Calculated properties

Q: What does r2SCAN give for BaSr2CaIr4 (Pm) (2 + 2 superlattice)?
A: The E_form is -0.3 eV/atom.

Q: What does PBEsol give for In₂Ru₄TaW (R3̄m) (superlattice, 1/1 stacking)?
A: The E_form is -0.1 eV/atom.

Q: What does PET-OMAD-S (machine-learned potential) give for Ca2Cu2BiSb (P-4m2) (1 + 1 superlattice)?
A: The E_form is -0.6 eV/atom.

Task: estimate the HSE06 result for AuCu₂PdSn₂ (P4/nmm) (superlattice, 2/2 stacking) (remark: doubtful: it includes the strain energy of another functional's geometry).
Answer: E_form -0.2 eV/atom